HfTi₂N₃(1 0 3) (Immm) was studied in DFT (r2SCAN), where its adsorption energy of Cl by r2SCAN equals -2.537 eV.
The (001) surface of Li2Au4In3 (C2/m) (slab: large) was studied in DFT (r2SCAN), where its adsorption energy of Cl by r2SCAN equals -1.23 eV.
Ta₃C (R-3m) was studied in DFT (r2SCAN) (remark: −3.26 eV and −2.73 eV on other faces), where its adsorption energy of Cl by r2SCAN equals -2.84 eV.
Within DFT (r2SCAN), δ′-Ti₂N (remark: −2.70 eV on another face) is found to have an adsorption energy of Cl by r2SCAN of -2.956 eV.
The (010) surface of TlCu2O2 (Pbcm) was studied in DFT (r2SCAN), where its adsorption energy of Cl by r2SCAN equals -0.26 eV.
L21 Cu₂TiIn(1 1 0) was studied in DFT (r2SCAN), where its adsorption energy of Cl by r2SCAN equals -2.108 eV.
TaW₇(2 1 1) (Im-3m) (slab: large) was studied in DFT (r2SCAN), where its adsorption energy of Cl by r2SCAN equals -2.78 eV.
Y₃Ni₂Cu₉ (Immm) was studied in DFT (r2SCAN) (remark: −2.14 eV and −2.48 eV on other faces), where its adsorption energy of Cl by r2SCAN equals -2.82 eV.
The (110) surface of ScZn11Al (C2/m) (slab: large) was studied in DFT (r2SCAN), where its adsorption energy of Cl by r2SCAN equals -1.82 eV, its adsorption energy of OH by r2SCAN equals -1.59 eV and its adsorption energy of Cl less that of OH by r2SCAN equals -0.222 eV.
Within DFT (r2SCAN), GdCoAl₅(0 0 1) (P4/mmm) is found to have an adsorption energy of Cl by r2SCAN of -2.188 eV.
Within DFT (r2SCAN), the (001) surface of ScMn2Al5 (I4/mmm) is found to have an adsorption energy of Cl by r2SCAN of -1.985 eV.
The (0001) surface of Ti6N (P-31m) (slab: large) was studied in DFT (r2SCAN), where its adsorption energy of Cl by r2SCAN equals -3.05 eV, its adsorption energy of OH by r2SCAN equals -3.00 eV and its adsorption energy of Cl less that of OH by r2SCAN equals -0.053 eV.
Ti₆BN₃(1 0 -3) (P2₁/m) (slab: large) was studied in DFT (r2SCAN), where its adsorption energy of Cl by r2SCAN equals -3.44 eV, its adsorption energy of OH by r2SCAN equals -3.09 eV and its adsorption energy of Cl less that of OH by r2SCAN equals -0.343 eV.
Within DFT (r2SCAN), the (101) surface of orthorhombic MnCoSi (Pnma) is found to have an adsorption energy of Cl by r2SCAN of -1.738 eV.
Within DFT (r2SCAN), antifluorite Mg₂Sn(1 1 1) is found to have an adsorption energy of Cl by r2SCAN of -1.25 eV.
Within DFT (r2SCAN), ZrAl₂Si(1 1 2) (I4/mmm) is found to have an adsorption energy of Cl by r2SCAN of -1.599 eV.
Within DFT (r2SCAN), Ni2Zn13 (P-1) is found to have an adsorption energy of Cl by r2SCAN of -1.58 eV and an adsorption energy of Cl less that of OH by r2SCAN of -0.712 eV.